Simulation summary

IrCoGe2 (Pmn21) by r²SCAN => modulus of rigidity (G) 74 GPa, modulus of elasticity in tension 194 GPa
Au3K2Si4O8 (P-1) by r²SCAN => modulus of rigidity (G) 32 GPa, modulus of elasticity in tension 80 GPa
Sn2Zr7C6 (P-3m1) by r²SCAN => modulus of rigidity (G) 111 GPa, modulus of elasticity in tension 274 GPa
Au3Cu6Pt3Y (Imm2) by LDA => modulus of rigidity (G) 54 GPa, modulus of elasticity in tension 147 GPa